compound  symmetry  method  result
TlMgSiTe3  P-31m  r²SCAN+rVV10  dn_avg/dP 39.15 10⁻³ per GPa; maximum stress-optic coefficient 33.49 per TPa; maximum acousto-optic figure of merit M2 for longitudinal waves 75.2 10⁻¹⁵ s³/kg; maximum n⁷p²/(ρv) for Brillouin scattering 1941 10⁻⁹ m² s/kg
YAs2O4I  Amm2  r²SCAN+rVV10  dn_avg/dP 23.74 10⁻³ per GPa; maximum stress-optic coefficient 22.67 per TPa; maximum acousto-optic figure of merit M2 for longitudinal waves 32.37 10⁻¹⁵ s³/kg; maximum n⁷p²/(ρv) for Brillouin scattering 1198 10⁻⁹ m² s/kg
rhombohedral caesium lead fluoride  -  r²SCAN+rVV10  dn_avg/dP 13.44 10⁻³ per GPa; maximum acousto-optic figure of merit M2 for longitudinal waves 9.73 10⁻¹⁵ s³/kg; maximum n⁷p²/(ρv) for Brillouin scattering 152.2 10⁻⁹ m² s/kg
RbYSe2  R-3m  r²SCAN+rVV10  dn_avg/dP 14.02 10⁻³ per GPa; maximum stress-optic coefficient 10.1 per TPa; maximum acousto-optic figure of merit M2 for longitudinal waves 8.06 10⁻¹⁵ s³/kg; maximum n⁷p²/(ρv) for Brillouin scattering 298.9 10⁻⁹ m² s/kg
CsAuF3  I4/mmm  r²SCAN+rVV10  dn_avg/dP 231.35 10⁻³ per GPa; maximum stress-optic coefficient 523.8 per TPa; maximum acousto-optic figure of merit M2 for longitudinal waves 11115.7 10⁻¹⁵ s³/kg; maximum n⁷p²/(ρv) for Brillouin scattering 94788.3 10⁻⁹ m² s/kg
Cs2TeS2  Cmc21  r²SCAN+rVV10  dn_avg/dP 103.06 10⁻³ per GPa; maximum stress-optic coefficient 99.4 per TPa; maximum acousto-optic figure of merit M2 for longitudinal waves 364.9 10⁻¹⁵ s³/kg; maximum n⁷p²/(ρv) for Brillouin scattering 6024.3 10⁻⁹ m² s/kg
Sr8H8I5Br3  Pm  r²SCAN+rVV10  dn_avg/dP 35.36 10⁻³ per GPa; maximum stress-optic coefficient 17.26 per TPa; maximum acousto-optic figure of merit M2 for longitudinal waves 73.7 10⁻¹⁵ s³/kg; maximum n⁷p²/(ρv) for Brillouin scattering 431.6 10⁻⁹ m² s/kg
La2MgO4  I4/mmm  r2SCAN meta-GGA  dn_avg/dP 0.88 10⁻³ per GPa; maximum stress-optic coefficient 2.35 per TPa; maximum acousto-optic figure of merit M2 for longitudinal waves 0.48 10⁻¹⁵ s³/kg; maximum n⁷p²/(ρv) for Brillouin scattering 39.9 10⁻⁹ m² s/kg
Cs4Br9Cl3  Pm  r²SCAN+rVV10  dn_avg/dP 63.02 10⁻³ per GPa; maximum stress-optic coefficient 166.9 per TPa; maximum acousto-optic figure of merit M2 for longitudinal waves 200.86 10⁻¹⁵ s³/kg; maximum n⁷p²/(ρv) for Brillouin scattering 2081.3 10⁻⁹ m² s/kg
PtF4 (platinum(IV) fluoride)  Fdd2  r²SCAN+rVV10  dn_avg/dP 16.28 10⁻³ per GPa; maximum stress-optic coefficient 25.28 per TPa; maximum acousto-optic figure of merit M2 for longitudinal waves 30.84 10⁻¹⁵ s³/kg; maximum n⁷p²/(ρv) for Brillouin scattering 420 10⁻⁹ m² s/kg
Ca3BiCl3  Pm-3m  r²SCAN+rVV10  dn_avg/dP 16.23 10⁻³ per GPa; maximum stress-optic coefficient 23.4 per TPa; maximum acousto-optic figure of merit M2 for longitudinal waves 13.72 10⁻¹⁵ s³/kg
PbAl2S4  I4  r²SCAN+rVV10  dn_avg/dP 40.11 10⁻³ per GPa; maximum stress-optic coefficient 31.37 per TPa; maximum acousto-optic figure of merit M2 for longitudinal waves 75.4 10⁻¹⁵ s³/kg
CsBiO2  C2/c  r²SCAN+rVV10  dn_avg/dP 34.42 10⁻³ per GPa; maximum stress-optic coefficient 40.7 per TPa; maximum acousto-optic figure of merit M2 for longitudinal waves 69.09 10⁻¹⁵ s³/kg; maximum n⁷p²/(ρv) for Brillouin scattering 457 10⁻⁹ m² s/kg
Cd2PCl  I-42d  r²SCAN+rVV10  dn_avg/dP 9.42 10⁻³ per GPa; maximum acousto-optic figure of merit M2 for longitudinal waves 10.92 10⁻¹⁵ s³/kg; maximum n⁷p²/(ρv) for Brillouin scattering 254 10⁻⁹ m² s/kg
Ca4ICl3F4  P4mm  r²SCAN+rVV10  dn_avg/dP 28.92 10⁻³ per GPa; maximum stress-optic coefficient 11.2 per TPa; maximum acousto-optic figure of merit M2 for longitudinal waves 41.87 10⁻¹⁵ s³/kg; maximum n⁷p²/(ρv) for Brillouin scattering 255.9 10⁻⁹ m² s/kg
CsInSCl2  Pnma  r²SCAN+rVV10  dn_avg/dP 51.24 10⁻³ per GPa; maximum stress-optic coefficient 21.17 per TPa; maximum acousto-optic figure of merit M2 for longitudinal waves 79 10⁻¹⁵ s³/kg; maximum n⁷p²/(ρv) for Brillouin scattering 491.5 10⁻⁹ m² s/kg